Computed values

Task: estimate the GGA-PBEsol result for ordered K₀.₅Li₀.₅Ta₀.₅Nb₀.₅O₃ [#146] (m/n superlattice, m = 2, n = 2).
Answer: mass density 5.594 g/cc, avg. NN distance rNN 1.996 Å, a-axis lattice constant 5.543 Å, unit-cell edge length c 27.84 Å, mean separation ⟨d⟩ between niobium and its 3 closest neighbors 1.899 Å and mean separation ⟨d⟩ between tantalum and its 3 closest neighbors 1.904 Å

Q: What does GGA-PBEsol give for BaSrTi2O6 [P4/mmm] (1 + 1 superlattice)?
A: The mass density is 5.651 g/cc, the avg. NN distance rNN is 2.131 Å, the a-axis lattice constant is 5.576 Å, the unit-cell edge length c is 3.937 Å, the mean separation ⟨d⟩ between barium and its 12 closest neighbors is 2.801 Å and the mean separation ⟨d⟩ between strontium and its 12 closest neighbors is 2.773 Å.

Task: estimate the GGA-PBEsol result for ordered Sn₀.₅Ge₀.₅Te [#156] (m/n superlattice, m = 3, n = 3).
Answer: mass density 6.467 g/cc, avg. NN distance rNN 2.951 Å, a-axis lattice constant 4.290 Å, unit-cell edge length c 21.58 Å, mean separation ⟨d⟩ between germanium and its 6 closest neighbors 2.994 Å and mean separation ⟨d⟩ between tin and its 6 closest neighbors 3.140 Å

Q: What does r²SCAN give for Al₂LaSbO₆ [#123] (m/n superlattice, m = 1, n = 1)?
A: The mass density is 6.427 g/cc, the avg. NN distance rNN is 2.027 Å, the a-axis lattice constant is 3.760 Å, the unit-cell edge length c is 7.506 Å, the mean separation ⟨d⟩ between lanthanum and its 12 closest neighbors is 2.665 Å and the mean separation ⟨d⟩ between antimony and its 12 closest neighbors is 2.649 Å.